a-Si:H supercell of composition H$_{12}$Si$_{108}$ (hydrogen atomic fraction 10%), reaction Si-Si + H2O → Si-OH + H-Si of one molecule with one Si-Si bond, scission of a representative 2.34 Å Si–Si bond, attacked end attached to 4 Si, leaving end to 4 Si at 106°, 106° and 109° relative to the scissile bond by transition-state theory on r2SCAN+rVV10 (remark: not checked against measurements; a learned potential made the glass; other bonds change too; some cells of the glass have a lower form; may be several orders of magnitude too high; the highest of 2 saddles; a higher saddle may lie on the way; no tunnelling or back reaction) → base-10 logarithm of the per-bond reaction rate in s⁻¹ under equilibrium with the gas phase (p = 1 bar, T = 25 °C) -26.4
single gas-phase pair of neutral Sb and Os atoms, most stable electronic state found, E = 0 for the dissociated atoms by scalar-relativistic r2SCAN (remark: not checked against measurements; lacks spin-orbit coupling, which matters here) → interaction energy ΔE$_{int}$ at 1.8 Å 5.615 eV, interaction energy ΔE$_{int}$ at 2 Å -0.447 eV, interaction energy ΔE$_{int}$ at 2.2 Å -2.457 eV
[Pb(NH$_{3}$)$_{6}$]2+ in water, distorted pentagonal pyramidal, singlet by B3LYP-D4/C-PCM with no outer waters → shortest bond length from Pb to ammonia 2.477 Å, longest bond length from Pb to ammonia 2.784 Å
gaseous GaMe3(NCMe)⁺, doublet, cation of: (acetonitrile)trimethylgallium by ωB97X-D3(BJ) → largest ∠C–Ga–N 104 °
elementary step Rh(PF$_{3}$)$_{3}$* + * → Rh(PF$_{3}$)$_{2}$* + PF$_{3}$* on Rh(111) by harmonic transition-state theory on rev-vdW-DF2 (remark: this method missed its lab check on barriers; a bond is so stretched that an adsorbate may be little more than its pieces; the path may not begin at the reactant's pose; no saddle, as the path falls straight to the products) → log10 k$_{f}$(200 °C) in s⁻¹ 12.5, log10 k$_{f}$(300 °C) in s⁻¹ 12.5, log10 k$_{f}$(400 °C) in s⁻¹ 12.5
non-crystalline In–Ga–Zn oxide with [In]:[Ga]:[Zn] = 1:1:4, Zn atom (bonded to 4 O; 3.54 Å from the defect) at an O vacancy (charge +2; the missing O was bonded to 2 In, 1 Ga and 1 Zn; nearest metals In at 1.9 Å, Zn at 2.0 Å, Ga at 2.4 Å, In at 2.6 Å and Zn at 3.2 Å) by LAK on r2SCAN geometries (remark: such values missed their lab check; a learned potential made the glass) → nuclear quadrupole coupling constant C_Q of ⁶⁷Zn -21.5 MHz
F/NH-terminated amorphous Si$_{3}$N$_{4}$ (4.3 F nm⁻², 4.3 NH nm⁻²), Mo(CO)6 adsorbed, in-plane cell area 1.16 nm² by transition-state theory on HSE06-D3(BJ)//r2SCAN+rVV10 (remark: not checked against measurements; one patch of a glass that a learned potential made; the slab has a lower form) → activation energy for molecular desorption from the Arrhenius equation at 250 °C 0.58 eV, log10[k$_{des}$,mol (s⁻¹)] at 150 °C 9.8, log10[k$_{des}$,mol (s⁻¹)] at 250 °C 11.2, log10[k$_{des}$,mol (s⁻¹)] at 350 °C 12.1, log10[k$_{des}$,mol (s⁻¹)] at 450 °C 12.7
polar Pca2₁ ZrO$_{2}$ containing Gd on 6.25% of cation sites together with compensating O-site vacancies on 1.56% of O sites, single-domain (111) epitaxial film at -1% in-plane biaxial strain, single Zr$_{30}$Gd$_{2}$O$_{63}$ SQS, 1 ∥ long axis, 3 ∥ polarization defined relative to the fluorite phase by r2SCAN+rVV10 (remark: not checked against measurements; functionals disagree widely) → piezoelectric coefficient e$_{33}$ -1.35 C/m2
amorphous HfO2 with 6.7 OH per nm², reaction O-H* + MoO2Cl2 → O-MoO2Cl* + HCl at a full inhibitor layer of butanethiol (bound by BuSH + OH* → C4H9S* + H2O; 3.3 per nm²), less one molecule per cell,, 1.19 nm² cell, gas at 10 Pa by transition-state theory on r2SCAN+rVV10 (remark: not checked against measurements; one patch of a glass that a learned potential made; with estimated vibrations) → log10[k$_{des}$(product) (s⁻¹)] at 400 °C 13.1, lg of the reactive collision probability at the surface at 400 °C -0.5
Ce-doped polar orthorhombic Hf$_{0.5}$Zr$_{0.5}$O$_{2}$ (Pca2₁) with Ce on 6.25% of cation sites, (111) film, biaxial strain ε = -3%, one quasi-random cation arrangement in a Hf$_{15}$Zr$_{15}$Ce$_{2}$O$_{64}$ cell by r2SCAN+rVV10 → mean Bader charge on Ce atoms 2.41 e, mean Bader charge on Hf atoms 2.72 e, mean Bader charge on Zr atoms 2.68 e, mean Bader charge on O atoms -1.34 e
am-Ga$_{2}$O$_{3}$, Ga atom (with a share of the trapped electrons; neighbours O at 1.90, 1.94, 2.07 and 2.34 Å; nearest metal Ga at 2.46 Å; 1.66 Å from the defect) at an O vacancy (charge 0; the missing O was bonded to 3 Ga; nearest metals Ga at 1.1 Å, Ga at 1.7 Å, Ga at 2.6 Å, Ga at 3.1 Å and Ga at 3.5 Å) by HSE06 on r2SCAN geometries (remark: such values missed their lab check; a learned potential made the glass) → quadrupole interaction constant C_Q of the ⁷¹Ga nucleus -26.7 MHz, quadrupolar asymmetry 0.55
interstitial N at the (112)[1-10] symmetric tilt grain boundary in C11b MoSi2, 2.44 at/nm² of solute by PBEsol + Landauer transport (remark: the same calculation in r2SCAN missed its lab check on pure metals' clean boundaries; may not be converged; sensitive to the cell, as the crystal has few channels) → solute-induced increase in specific grain boundary resistance 13.9 fΩ m², areal resistance 27.6 fΩ m², average probability of electron reflection 79.9 %, areal Landauer conductance 0.02900 ×10¹⁵ S/m²
α-Al$_{2}$O$_{3}$(0001), hydroxylated, 15.3 bridging OH groups/nm², reaction O-H* + Si(OEt)4 → O-Si(OEt)3* + EtOH (first ligand exchange), in-plane supercell area 1.37 nm² by rev-vdW-DF2//r2SCAN+rVV10 (remark: not checked against measurements) → adsorption energy before reaction (negative if bound) -0.95 eV, overall reaction energy, from separated reactants to separated products -0.59 eV, E(separated products, best site found) − E(separated reactants) -0.75 eV, reaction energy excluding product desorption (separated reactants to adsorbed products) -1.39 eV, ΔE$_{des}$ of the gaseous product 0.80 eV
Nb$_{3}$Al$_{2}$N in P4$_{1}$32, no. 213, r²SCAN geometry by HSE06 + Boltzmann transport with a constant mean free path (remark: the same calculation in r2SCAN missed its lab check) → ordinary R$_{H}$ at 295 K (low-field limit, negative if electron-like) 16.1 ×10⁻¹⁰ m³/C
strontium replacing hafnium paired with a vacancy of oxygen at the 180-degree domain wall on (010) in polar orthorhombic (Pca21) HfO$_{2}$, wall: tetragonal pattern retained and polar layers in register, charge: 0, defect positions: (0, 0, 0) and (0.25, -0.25, 0.25) in nonpolar parent cell, site: O (CN 3), wall area per complex: 53 Å² by PBEsol on r2SCAN+rVV10 geometries (remark: not checked against measurements; the defect partly reverses its neighbours; the defect changes its form as the wall passes; a layer can be half reversed, so the wall's places are only nominal) → defect–wall interaction energy, with attraction counted as positive 0.568 eV
Ge-doped wurtzite Al$_{0.75}$Sc$_{0.25}$N with Ge on 18.8% of cation sites and charge-compensating vacancies on 6.25% of cation sites, cell and ions relaxed to zero stress, single Al$_{24}$Sc$_{12}$Ge$_{9}$N$_{48}$ SQS cell by r2SCAN+rVV10 (remark: not checked against measurements) → a-axis lattice parameter 3.253 Å, lattice parameter c 4.968 Å
α-quartz SiO$_{2}$ in P3$_{2}$21, no. 154, F$_{O}$–V$_{Si}$ complex, charge 0, C1 symmetry, local vibrational mode: the highest of 2, mainly a stretch of O-O, in a phonon gap by r2SCAN → fraction of the mode's kinetic energy on one O atom 1.48 Å from the defect O atom 0.51, kinetic energy distribution (KED) fraction for the O atom in the defect 0.31, fraction of the mode's kinetic energy on a nearby Si atom 0.06, kinetic energy distribution (KED) fraction for one silicon atom 1.68 Å from the defect's oxygen 0.04, angle between the c axis and the displacement of the defect O atom 54 °
am-In$_{2}$O$_{3}$, In atom (bonded to 6 O at 2.16 to 2.36 Å), pristine structure from quench run 4 by r2SCAN with semicore states (remark: such values missed their lab check, which had only other elements; a learned potential made the glass) → C_Q(¹¹⁵In) 212 MHz
gas-phase ion-pair formation e⁻ + AlMe(NCO) → AlMe⁺ + NCO⁻ + e⁻ by B2GP-PLYP-D3(BJ)//ωB97X-D3(BJ) (remark: not checked against measurements) → thermochemical threshold at 0 K 8.00 eV
bare Ru(0001) surface, reaction Hf(NMe2)4 → C8H23HfN4* + H* (by C-H scission; Hf(NMe2)4 = tetrakis(dimethylamido)hafnium) at a full inhibitor layer of trichloro(propyl)silane (bound by Si(nPr)Cl3 → SiC3H7Cl* + 2 Cl*; 1.3 per nm²), less one molecule per cell,, A = 1.57 nm², P = 10 Pa by transition-state theory on rev-vdW-DF2//r2SCAN+rVV10 (remark: not checked against measurements; the inhibitors move aside, over an unknown barrier; with estimated vibrations) → lg(r$_{net}$ / s⁻¹) per site, competing pathways excluded, T = 150 °C 4.1, lg(r$_{net}$ / s⁻¹) per site, competing pathways excluded, T = 250 °C 4.1, lg(r$_{net}$ / s⁻¹) per site, competing pathways excluded, T = 350 °C 4.0
reaction CO* → C* + O* on N-terminated ε-TaN(10-11) by harmonic transition-state theory on r2SCAN+rVV10//rev-vdW-DF2 (remark: the same calculation in rev-vdW-DF2 missed its lab check on barriers) → log10 k$_{f}$(200 °C) in s⁻¹ 6.2, log10 k$_{f}$(300 °C) in s⁻¹ 7.4, log10 k$_{f}$(400 °C) in s⁻¹ 8.2, log10 of the backward rate constant in site⁻¹ s⁻¹ at 300 °C and unit coverages -5.5, log10 of the reactive uptake coefficient per gas-surface collision at T = 300 °C 0.0
Co in P6$_{3}$/mmc, no. 194, free-standing 0.93 nm diameter [10-10] nanowire, 28 atoms per period by r2SCAN on rescaled PBEsol geometries → largest local magnetic moment on any atom 2.04 Bohr magnetons, algebraically smallest magnetic moment on any atom (largest moment defined as positive) 1.82 Bohr magnetons, signed sum of atomic magnetic moments in the 28-atom cell 53.28 Bohr magnetons
C40 TaSi$_{2}$ in P6$_{2}$22, no. 180 by r2SCAN + SOC (remark: not checked against measurements) → G/A (ballistic) across (0001) 0.332 ×10¹⁵ S/m², G/A (ballistic) across (10$\bar{1}$0) 0.358 ×10¹⁵ S/m², G/A (ballistic) across (11$\bar{2}$0) 0.372 ×10¹⁵ S/m², G/A (ballistic) across (10$\bar{1}$1) 0.383 ×10¹⁵ S/m², mean ballistic G/A, averaged over all planes 0.374 ×10¹⁵ S/m²
cleavage of hydrogen from surface-bound CH$_{3}$NCH$_{2}$, with CH$_{3}$NCH and H both staying adsorbed, on Al$_{3}$Ti(110) terminated by aluminum by r2SCAN+rVV10//rev-vdW-DF2 (remark: the same calculation in rev-vdW-DF2 missed its lab check) → activation energy (E$_{a}$) relative to the adsorbed reactant state 0.53 eV, apparent activation energy relative to the gas-phase reactant -0.89 eV